Simulation summary

[DFT-r2SCAN] YGaAl6N8 [P-42m], neutral Ga-on-Al antisite (site 1 of 3), 32-atom cell: mean outward shift of the defect site's first shell of neighbours = 0.051 Å, largest shift of a host atom = 0.058 Å
[DFT-r2SCAN] Y4TeSe2 [R-3m], neutral Se vacancy, 28-atom cell: mean outward shift of the defect site's first shell of neighbours = -0.126 Å, largest shift of a host atom = 0.145 Å
[DFT-r2SCAN] MoPt₂Ge₃ [Pmc2₁, #26], Va(Ge)× (next to 2 Ge, 2 Mo and 4 Pt), cell size N_atoms = 24: mean outward shift of the defect site's first shell of neighbours = -0.022 Å, largest shift of a host atom = 0.132 Å
[DFT-r2SCAN] Mg₆CuGa₂ [P-62m, #189], Va(Ga)×, cell size N_atoms = 27: mean outward shift of the defect site's first shell of neighbours = 0.010 Å, largest shift of a host atom = 0.152 Å
[DFT-PBEsol] InB₄Sb₅ [Cm, #8], In(Sb)× (next to 3 B), cell size N_atoms = 30: mean outward shift of the defect site's first shell of neighbours = 0.068 Å, largest shift of a host atom = 0.246 Å
[DFT-r2SCAN] Ru2CoPtAl4 [Cmmm], neutral Co vacancy, 32-atom cell: mean outward shift of the defect site's first shell of neighbours = -0.018 Å, largest shift of a host atom = 0.057 Å
[DFT-r2SCAN] Cd5Zn2Te7 [R3m], neutral Cd vacancy (site 1 of 5), 42-atom cell: mean outward shift of the defect site's first shell of neighbours = -0.260 Å, largest shift of a host atom = 0.287 Å
[DFT-r2SCAN] Ba₂Au₃Zn₄Sn [C222, #21], Sn(Au)× (4-fold site), cell size N_atoms = 30: mean outward shift of the defect site's first shell of neighbours = 0.099 Å, largest shift of a host atom = 0.110 Å
[DFT-r2SCAN] Sc₄CdZnO₈ [F-43m, #216], Va(Sc)×, cell size N_atoms = 28: mean outward shift of the defect site's first shell of neighbours = 0.227 Å, largest shift of a host atom = 0.288 Å
[DFT-r2SCAN] Hf₄FeIr₃ [I4/mmm, #139], Fe(Hf)×, cell size N_atoms = 32: mean outward shift of the defect site's first shell of neighbours = -0.035 Å, largest shift of a host atom = 0.145 Å
[DFT-r2SCAN] In₂GaP₃ [R3, #146], Va(P)× (site 1 of 4), cell size N_atoms = 24: mean outward shift of the defect site's first shell of neighbours = -0.329 Å, largest shift of a host atom = 0.351 Å
[DFT-r2SCAN] Ba₂RuAlO₆ [Fm-3m, #225], Va(Ba)×, cell size N_atoms = 30 (remark: not the ground state): mean outward shift of the defect site's first shell of neighbours = 0.011 Å, largest shift of a host atom = 0.085 Å
[DFT-r2SCAN] IrCoNi₂Al₄ [R-3m, #166], Co(Ni)×, cell size N_atoms = 32 (remark: doubtful: the result may have an error that comes from the set-up or the analysis): mean outward shift of the defect site's first shell of neighbours = -0.008 Å
[DFT-r2SCAN] Nb₂VW [P4/mmm, #123], Va(Nb)×, cell size N_atoms = 32 (remark: not the ground state; doubtful): mean outward shift of the defect site's first shell of neighbours = -0.072 Å, largest shift of a host atom = 0.095 Å
[DFT-r2SCAN] Cd5S2Se3 [I-4m2], neutral Cd vacancy (next to 4 Se), 30-atom cell: mean outward shift of the defect site's first shell of neighbours = -0.200 Å, largest shift of a host atom = 0.207 Å
[DFT-r2SCAN] W7MoN8 [P2], neutral W vacancy (site 4 of 4), 32-atom cell: mean outward shift of the defect site's first shell of neighbours = 0.064 Å, largest shift of a host atom = 0.120 Å
[DFT-r2SCAN] Mg₂Pt₉Sb [P4/mmm, #123], Va(Mg)×, cell size N_atoms = 24: mean outward shift of the defect site's first shell of neighbours = -0.045 Å, largest shift of a host atom = 0.247 Å
[DFT-r2SCAN] Mo₃Cr [Pm-3n, #223], Va(Mo)×, cell size N_atoms = 32: mean outward shift of the defect site's first shell of neighbours = -0.037 Å, largest shift of a host atom = 0.155 Å
[DFT-r2SCAN] LaFe₄Cu₃O₁₂ [Im-3, #204], Va(Fe)×, cell size N_atoms = 40: mean outward shift of the defect site's first shell of neighbours = 0.196 Å, largest shift of a host atom = 0.212 Å
[DFT-r2SCAN] Ca₆ZnGa [I4/mmm, #139], Va(Zn)×, cell size N_atoms = 32: mean outward shift of the defect site's first shell of neighbours = 0.021 Å, largest shift of a host atom = 0.052 Å
[DFT-r2SCAN] Ga₂AlN₃ [P-4m2, #115], Va(N)× (site 2 of 3), cell size N_atoms = 48: mean outward shift of the defect site's first shell of neighbours = -0.038 Å, largest shift of a host atom = 0.083 Å
[DFT-r2SCAN] Ca₂AgZn₂P₃ [P6₃/mmc, #194], Va(Ag)×, cell size N_atoms = 48: mean outward shift of the defect site's first shell of neighbours = -0.101 Å, largest shift of a host atom = 0.126 Å
[DFT-r2SCAN] CaCO₃-IIIb, Va(C)× (site 2 of 2), cell size N_atoms = 40: mean outward shift of the defect site's first shell of neighbours = -0.351 Å, largest shift of a host atom = 1.064 Å
[DFT-r2SCAN] Sn2HgS3 [I4/mmm], neutral Hg vacancy, 30-atom cell: mean outward shift of the defect site's first shell of neighbours = 0.176 Å, largest shift of a host atom = 0.328 Å